First-principles data

the reaction TaBr5* → TaBr4* + Br* on Si-terminated TaSi2(10-12) precovered with 6.5 I per nm², 1.53 nm² cell
functional: harmonic transition-state theory on rev-vdW-DF2
remark: this method missed its lab check on clean surfaces' barriers; the surface itself rearranges; the layer rearranges into a higher form than its reference, and a lower one may exist; the search may have missed a lower arrangement of the layer; only an estimate, as no saddle converged; may be too fast, as any rise to the separated fragments isn't counted
common logarithm of the reaction probability per surface collision from the gas phase at 300 °C, layer blocking not included: -13.4

reaction Sc(Me-amd)Cp2* → ScCp2* + Me-amd* on Al/Sc-terminated Al3Sc(111) precovered with 6.9 H per nm², 2.03 nm² cell, Me-amd: N,N'-dimethylacetamidinate
functional: harmonic transition-state theory on rev-vdW-DF2
remark: this method missed its lab check on clean surfaces' barriers; the search may have missed a lower arrangement of the layer; any barrier to entering the layer is left out; only an estimate, as no saddle converged; may be too fast, as any rise to the separated fragments isn't counted; further bonds break past the saddle
common logarithm of the reaction probability per surface collision from the gas phase at 300 °C, layer blocking not included: -9.6

the reaction SiH3N(CH3)2* → SiH2N(CH3)2* + H* on Ru/Si-terminated CsCl-type RuSi(110) precovered with 7.2 Cl per nm², 0.97 nm² cell
functional: harmonic transition-state theory on RPBE//rev-vdW-DF2
remark: the barrier may be too high, as the path starts above the reactants' lowest state; the surface itself rearranges; the layer rearranges into a higher form than its reference, and a lower one may exist; may be too fast, as any rise to the separated fragments isn't counted
common logarithm of the reaction probability per surface collision from the gas phase at 300 °C, layer blocking not included: -12.4

the reaction SiH3CH3* → SiH2CH3* + H* on Si-terminated NiSi2(111) precovered with 5.2 CH2CHCH2 per nm², 1.15 nm² cell
functional: harmonic transition-state theory on rev-vdW-DF2
remark: this method missed its lab check on clean surfaces' barriers; the layer has a lower arrangement that the search missed; the surface itself rearranges; the search may have missed a lower arrangement of the layer
common logarithm of the reaction probability per surface collision from the gas phase at 300 °C, layer blocking not included: -13.4

reaction Mo(PhMe)2* → Mo(cyclo[C(CH2)CHCHCHCHCH])(PhMe)* + H* on Mo(110) precovered with 9.1 H per nm², supercell area of 1.75 nm²
functional: harmonic transition-state theory on rev-vdW-DF2
remark: this method missed its lab check on clean surfaces' barriers; any barrier to entering the layer is left out; may be too fast, as any rise to the separated fragments isn't counted
common logarithm of the reaction probability per surface collision from the gas phase at 300 °C, layer blocking not included: 0.0

Al(C2H5)3(a) → Al(C2H5)2(a) + C2H5(a) on Al-terminated Al3Ti(110) with 2.9 adsorbed N(CH3)2 per nm², supercell area of 1.4 nm²
functional: harmonic transition-state theory on r2SCAN+rVV10//rev-vdW-DF2
remark: the same calculation in rev-vdW-DF2 missed its lab check on clean surfaces' barriers; any barrier to entering the layer is left out; may be too fast, as any rise to the separated fragments isn't counted
common logarithm of the reaction probability per surface collision from the gas phase at 300 °C, layer blocking not included: -3.2

reaction SiH4* → SiH3* + H* on Si-terminated PtSi(011) (axes b < a < c) precovered with 5.7 F per nm², supercell area of 1.58 nm²
functional: harmonic transition-state theory on r2SCAN+rVV10//rev-vdW-DF2
remark: the same calculation in rev-vdW-DF2 missed its lab check on clean surfaces' barriers; the layer has a lower arrangement that the search missed; the surface itself rearranges; counts from the reactant's rearranged layer; any barrier to entering the layer is left out
common logarithm of the reaction probability per surface collision from the gas phase at 300 °C, layer blocking not included: -5.0

elementary step HCOOH* ⟶ CHOH* + O* on a Ru(10-15) surface precovered with trimethylenemethane, C(CH2)3, at 2.2 nm⁻², 1.35 nm² cell, tmm: trimethylenemethane
functional: harmonic transition-state theory on RPBE//rev-vdW-DF2
remark: the layer has a lower arrangement that the search missed; counts from the reactant's rearranged layer; the search may have missed a lower arrangement of the layer; any barrier to entering the layer is left out
common logarithm of the reaction probability per surface collision from the gas phase at 300 °C, layer blocking not included: -7.5

CH3CH2OH* → CH2CH2OH* + H* on Ir(111) with 2.5 Me-amd per nm², 1.61 nm² cell, Me-amd: N,N'-dimethylacetamidinate
functional: harmonic transition-state theory on RPBE//rev-vdW-DF2
remark: any barrier to entering the layer is left out
common logarithm of the reaction probability per surface collision from the gas phase at 300 °C, layer blocking not included: -17.2

bond scission in SiHI3* yielding SiHI2* + I* on Si-terminated HfSi(210) (axes chosen so that b < c < a)
functional: harmonic transition-state theory on r2SCAN+rVV10//rev-vdW-DF2
remark: the same calculation in rev-vdW-DF2 missed its lab check on barriers; it probably has a faster way to split; further bonds break past the saddle
log10 of the reactive sticking coefficient at 300 °C: 0.0

reaction IrCl(CO)3* → IrCl(CO)2* + CO* on Si-terminated IrSi(011) (axes b < a < c) precovered with 7.6 CH3 per nm², supercell area of 1.57 nm²
functional: harmonic transition-state theory on RPBE//rev-vdW-DF2
remark: the layer rearranges into a higher form than its reference, and a lower one may exist; any barrier to entering the layer is left out; may be too fast, as any rise to the separated fragments isn't counted
common logarithm of the reaction probability per surface collision from the gas phase at 300 °C, layer blocking not included: -33.2

the reaction Ni(tmeda)Cl2* → Ni(tmeda)Cl* + Cl* on Ni/Si-terminated NiSi(111) precovered with 2.6 Si per nm², 1.54 nm² cell, tmeda: tetramethylethylenediamine
functional: harmonic transition-state theory on optB88-vdW//rev-vdW-DF2
remark: the same calculation in rev-vdW-DF2 missed its lab check on clean surfaces' barriers; the surface itself rearranges; may be too fast, as any rise to the separated fragments isn't counted; further bonds break past the saddle
log10 of the reactive sticking coefficient at 300 °C: 0.0

the reaction MoOCl4* → MoOCl3* + Cl* on Si-terminated tetragonal MoSi2(112) precovered with 6.5 CH3 per nm², 1.24 nm² cell
functional: harmonic transition-state theory on r2SCAN+rVV10//rev-vdW-DF2
remark: the same calculation in rev-vdW-DF2 missed its lab check on clean surfaces' barriers; the layer has a lower arrangement that the search missed; the barrier may be too high, as the path starts above the reactants' lowest state; the surface itself rearranges; the layer rearranges into a higher form than its reference, and a lower one may exist; may include a further rebuilding of the surface; any barrier to entering the layer is left out; may be too fast, as any rise to the separated fragments isn't counted
common logarithm of the reaction probability per surface collision from the gas phase at 300 °C, layer blocking not included: 0.0

dissociation of adsorbed Si3H8 into adsorbed SiH3SiHSiH3 and H on the Si-terminated C54-TiSi2(111) surface precovered with 4.4 CH3CH(CH3)O/nm², supercell area of 1.36 nm²
functional: harmonic transition-state theory on r2SCAN+rVV10//rev-vdW-DF2
remark: the same calculation in rev-vdW-DF2 missed its lab check on clean surfaces' barriers; the layer has a lower arrangement that the search missed; the surface itself rearranges; counts from the reactant's rearranged layer; the top may be too high, as its layer is in a higher form than the reactant's; the search may have missed a lower arrangement of the layer
common logarithm of the reaction probability per surface collision from the gas phase at 300 °C, layer blocking not included: -19.7

splitting of surface-bound Al(CH3)2Cl into surface-bound Al(CH3)2 and Cl on the Al/Ir-terminated (110) face of IrAl already carrying 15.6 adsorbed iridium atoms per square nanometer, supercell area of 1.02 nm²
functional: harmonic transition-state theory on rev-vdW-DF2
remark: this method missed its lab check on clean surfaces' barriers; the barrier may be far too high, as the path may not begin at the reactant's lowest pose; may be too fast, as any rise to the separated fragments isn't counted
log10 of the reactive sticking coefficient at 300 °C: 0.0

MoF6(a) → MoF5(a) + F(a) on Si-terminated Mo3Si(110) predosed to a coverage of 17.7 Mo atoms/nm², supercell area of 1.35 nm²
functional: harmonic transition-state theory on RPBE//rev-vdW-DF2
remark: no saddle, as the path falls straight to the products; may be too fast, as any rise to the separated fragments isn't counted
log10 of the reactive sticking coefficient at 300 °C: 0.0

WO2Cl2* → WOCl2* + O* on Si-terminated tetragonal WSi2(112) with 12.1 O/nm² preadsorbed, supercell area of 1.24 nm²
functional: harmonic transition-state theory on optB88-vdW//rev-vdW-DF2
remark: the same calculation in rev-vdW-DF2 missed its lab check on clean surfaces' barriers; the barrier may be far too high, as the path may not begin at the reactant's lowest pose; the surface itself rearranges; the layer rearranges into a higher form than its reference, and a lower one may exist; may include a further rebuilding of the surface; only an estimate, as no saddle converged; may be too fast, as any rise to the separated fragments isn't counted
common logarithm of the reaction probability per surface collision from the gas phase at 300 °C, layer blocking not included: 0.0

Al(C2H5)3* → Al(C2H5)2* + C2H5* on F-precovered, Al-terminated RuAl(100) (11.2 F/nm²), supercell area of 1.07 nm²
functional: harmonic transition-state theory on r2SCAN+rVV10//rev-vdW-DF2
remark: the same calculation in rev-vdW-DF2 missed its lab check on clean surfaces' barriers; the layer rearranges into a higher form than its reference, and a lower one may exist; any barrier to entering the layer is left out; may be too fast, as any rise to the separated fragments isn't counted
common logarithm of the reaction probability per surface collision from the gas phase at 300 °C, layer blocking not included: 0.0

surface reaction H2O2(ads) → 2 OH(ads) on Rh(111) with 1.9 preadsorbed Cp ligands per nm², supercell area of 1.57 nm²
functional: harmonic transition-state theory on rev-vdW-DF2
remark: this method missed its lab check on clean surfaces' barriers; any barrier to entering the layer is left out
common logarithm of the reaction probability per surface collision from the gas phase at 300 °C, layer blocking not included: 0.0

reaction Co(iPr-amd)2* → Co(CH3CH(CH2)NC(CH3)NCH(CH3)CH3)(iPr-amd)* + H* on Co/Si-terminated CoSi(100) precovered with 0.6 iPr-amd per nm², 1.56 nm² cell, iPr-amd: N,N'-diisopropylacetamidinate
functional: harmonic transition-state theory on optB88-vdW//rev-vdW-DF2
remark: the same calculation in rev-vdW-DF2 missed its lab check on clean surfaces' barriers; the barrier may be far too high, as the path may not begin at the reactant's lowest pose; may be too fast, as any rise to the separated fragments isn't counted
common logarithm of the reaction probability per surface collision from the gas phase at 300 °C, layer blocking not included: 0.0

the reaction SiHCl3* → SiHCl2* + Cl* on Si-terminated CoSi2(111) precovered with 6.3 CH2CHCH2 per nm², 1.12 nm² cell
functional: harmonic transition-state theory on RPBE//rev-vdW-DF2
remark: the surface itself rearranges; the search may have missed a lower arrangement of the layer; the barrier may be too low, as DFT didn't follow the whole path
common logarithm of the reaction probability per surface collision from the gas phase at 300 °C, layer blocking not included: -45.0

reaction ScCp3* → Sc(cyclo[CCHCHCHCH])Cp2* + H* on Sc/Si-terminated ScSi(010) (axes c < a < b)
functional: harmonic transition-state theory on RPBE//rev-vdW-DF2
log10 of the reactive sticking coefficient at 300 °C: -8.0

AlH(CH3)2* dissociation to Al(CH3)2* and H* on the Al/Co-terminated CoAl(110) surface at a preadsorbed Al coverage of 14.3 nm⁻², supercell area of 0.91 nm²
functional: harmonic transition-state theory on optB88-vdW//rev-vdW-DF2
remark: the same calculation in rev-vdW-DF2 missed its lab check on clean surfaces' barriers
log10 of the reactive sticking coefficient at 300 °C: 0.0

AlCl3* → AlCl2* + Cl* on Al/Ni-terminated NiAl(110) with 3.2 preadsorbed CH2CHCH2 per nm², supercell area of 0.94 nm²
functional: harmonic transition-state theory on RPBE//rev-vdW-DF2
remark: the surface itself rearranges; any barrier to entering the layer is left out; may be too fast, as any rise to the separated fragments isn't counted
common logarithm of the reaction probability per surface collision from the gas phase at 300 °C, layer blocking not included: -6.9